Computed values

Task: estimate the MACE-MPA-0 (machine-learned potential) result for La6Al2O (Fm-3m) (under uniaxial strain of +1.5% in the [110] direction, other dimensions fixed).
Answer: energy relative to the unstrained structure 1.451 meV/atom and σ (uniaxial, tension positive) 1.079 GPa

Q: What does GGA-PBEsol give for SiSn (Pmma) (+2.4% (001) biaxial strain)?
A: The energy relative to the unstrained structure is 7.751 meV/atom and the avg. in-plane stress (+ = tension) is 2.018 GPa.

Q: What does MACE-MPA-0 (machine-learned potential) give for K2ScSbTe3S (Pm) (-1.2% [001] uniaxial strain)?
A: The energy relative to the unstrained structure is 0.600 meV/atom and the σ (uniaxial, tension positive) is -0.492 GPa.

Task: estimate the PET-OMAD-S (machine-learned potential) result for AlSiCN (P3m1) (-2.4% [11-20] uniaxial strain).
Answer: energy relative to the unstrained structure 7.457 meV/atom and σ (uniaxial, tension positive) -9.477 GPa

Q: What does GAM give for ScInAl2N4 (R3m) (+0.5% biaxial strain in the (0001) plane)?
A: The energy relative to the unstrained structure is 0.565 meV/atom and the avg. in-plane stress (+ = tension) is 2.274 GPa.

Q: What does SevenNet-0 (machine-learned potential) give for LaFeGe3 (I4mm) (-2.25% (001) biaxial strain, out-of-plane dimension fixed)?
A: The energy relative to the unstrained structure is 12.07 meV/atom and the avg. in-plane stress (+ = tension) is -4.670 GPa.

Q: What does r²SCAN+rVV10 give for AlBN2 (Cm) (+0.5% biaxial strain in the (100) plane)?
A: The energy relative to the unstrained structure is 0.738 meV/atom and the avg. in-plane stress (+ = tension) is 2.939 GPa.

Task: estimate the r²SCAN result for BaNb2O6 (C2/m) (-1.6% [001] uniaxial strain).
Answer: energy relative to the unstrained structure 1.709 meV/atom and σ (uniaxial, tension positive) -2.234 GPa

Task: estimate the HSE06+D3 result for LaFBr2 (P63/mmc) (+0.75% [11-20] uniaxial strain).
Answer: energy relative to the unstrained structure 0.321 meV/atom and σ (uniaxial, tension positive) 0.561 GPa

Q: What does GGA-PBEsol give for BaWF6 (Fm-3m) (+2% uniaxial strain along [001], other dimensions held)?
A: The energy relative to the unstrained structure is 3.045 meV/atom and the σ (uniaxial, tension positive) is 1.871 GPa.

Task: estimate the DFT-LDA result for MgZnO2 (P-3m1) (-0.5% [0001] uniaxial strain).
Answer: energy relative to the unstrained structure 0.212 meV/atom and σ (uniaxial, tension positive) -1.483 GPa

Q: What does r²SCAN give for NaCl-type GaN (-2% (111) biaxial strain)?
A: The energy relative to the unstrained structure is 15.17 meV/atom and the avg. in-plane stress (+ = tension) is -13.46 GPa.

Task: estimate the Tersoff (force field) result for Ge5Si3 (Pm) (+3.6% (001) biaxial strain).
Answer: energy relative to the unstrained structure 29.99 meV/atom and avg. in-plane stress (+ = tension) 5.844 GPa

Task: estimate the GGA-PBEsol result for Sc2ZnGeN4 (I-4) (+0.8% (110) biaxial strain).
Answer: energy relative to the unstrained structure 1.136 meV/atom and avg. in-plane stress (+ = tension) 1.804 GPa

Task: estimate the GGA-PBEsol result for B3 ZnO (+1.12% shear deformation between [001] and [110]).
Answer: energy relative to the unstrained structure 0.292 meV/atom and shearing stress (τ) 0.709 GPa

Task: estimate the PET-OMAD-S (machine-learned potential) result for MoPt2-type WPt2 (+2% (001) biaxial strain).
Answer: energy relative to the unstrained structure 20.70 meV/atom and avg. in-plane stress (+ = tension) 10.72 GPa

Task: estimate the DFT-LDA result for 4H-SnS2 (P63mc) (+3.6% shear strain between [0001] and [1-100]).
Answer: energy relative to the unstrained structure 1.153 meV/atom and shearing stress (τ) 0.447 GPa

Q: What does GGA-PBEsol give for Al2In2PAsSb2 (Fmm2) (under uniaxial strain of +2% in the [100] direction, other dimensions fixed)?
A: The energy relative to the unstrained structure is 3.400 meV/atom and the σ (uniaxial, tension positive) is 1.937 GPa.

Q: What does r²SCAN give for Bi2ScAlO6 (R3) (-0.75% (0001) biaxial strain)?
A: The energy relative to the unstrained structure is 1.470 meV/atom and the avg. in-plane stress (+ = tension) is -2.560 GPa.

Q: What does PET-OMAD-S (machine-learned potential) give for WSe3 (Pm-3m) (+1.6% (001) biaxial strain)?
A: The energy relative to the unstrained structure is 9.233 meV/atom and the avg. in-plane stress (+ = tension) is 2.978 GPa.

Task: estimate the PET-OMAD-S (machine-learned potential) result for Al4NAs3 (Amm2) (+3% (010) biaxial strain).
Answer: energy relative to the unstrained structure 15.80 meV/atom and avg. in-plane stress (+ = tension) 4.235 GPa

Task: estimate the r²SCAN+D3(BJ) result for Cu2Bi2O2SSe (P4mm) (+1.2% [001] uniaxial strain).
Answer: energy relative to the unstrained structure 0.557 meV/atom and σ (uniaxial, tension positive) 0.914 GPa

Q: What does PET-OMat-S (machine-learned potential) give for Ag3SbO4 (P-43n) (-1% [110] uniaxial strain)?
A: The energy relative to the unstrained structure is 0.015 meV/atom and the σ (uniaxial, tension positive) is -0.331 GPa.

Q: What does rVV10 give for α-SnSe (Pnma) (+1.6% [100] uniaxial strain)?
A: The energy relative to the unstrained structure is 0.971 meV/atom and the σ (uniaxial, tension positive) is 0.666 GPa.